First-principles data

formula & symmetry & case & method & remark & result \\
\hline
Ni$_{6}$GeSi & P4/mmm, #123 & - & optB88-vdW & doubtful & density of states within about 0.2 eV of the Fermi level 0.485 states/eV per atom \\
CdAu$_{6}$Li & P4/mmm, #123 & - & optB86b-vdW & - & density of states within about 0.2 eV of the Fermi level 0.313 states/eV per atom \\
Pb$_{2}$TiZr & Pmma, #51 & +3% uniaxial strain along [100], other dimensions held & revPBE+SOC & - & density of states within about 0.2 eV of the Fermi level 0.547 states/eV per atom \\
NbVN2 & Pmm2 & +1.6% biaxial strain in the (001) plane & PBE & - & density of states within about 0.2 eV of the Fermi level 0.128 states/eV per atom; energy relative to the unstrained cell 10.80 meV/atom; mean in-plane stress, positive in tension 10.71 GPa \\
Cd$_{4}$CuRh & I422, #97 & on the lattice of RhAuCd4 & PBE & doubtful: the k-mesh, or the interpolation on it, may be too coarse & density of states within about 0.2 eV of the Fermi level 0.169 states/eV per atom \\
Si$_{2}$GeSn & R3m, #160 & -1.5% uniaxial strain along [11-20] & PBEsol & - & density of states within about 0.2 eV of the Fermi level 0.075 states/eV per atom; energy relative to the unstrained cell 1.781 meV/atom; uniaxial stress, positive in tension -1.482 GPa \\
Ge4C & I-4m2 & - & PBE & - & density of states within about 0.2 eV of the Fermi level 0.094 states/eV per atom \\
NbRbF$_{3}$ & Pm$\bar{3}$m, #221 & +2.4% uniaxial strain along [110], other dimensions held & PBE & - & density of states within about 0.2 eV of the Fermi level 1.273 states/eV per atom; energy relative to the unstrained cell 1.854 meV/atom; uniaxial stress, positive in tension 1.782 GPa \\
Pd6TlBBi & P-6 & - & LAK & - & density of states within about 0.2 eV of the Fermi level 0.334 states/eV per atom \\
AlCuPtNi & F$\bar{4}$3m, #216 & - & PW91 & - & density of states within about 0.2 eV of the Fermi level 0.506 states/eV per atom; mean Fermi velocity 6.359 10⁵ m/s \\
CuNi$_{2}$Co & P4mm, #99 & -1% biaxial strain in the (001) plane & LDA & - & density of states within about 0.2 eV of the Fermi level 1.149 states/eV per atom; mean Fermi velocity 2.506 10⁵ m/s; spin polarisation near the Fermi level -62.76 %; largest spin moment on one atom 1.628 μB \\
Mg$_{2}$Hf & Fd$\bar{3}$m, #227 & - & PBE & - & density of states within about 0.2 eV of the Fermi level 1.588 states/eV per atom \\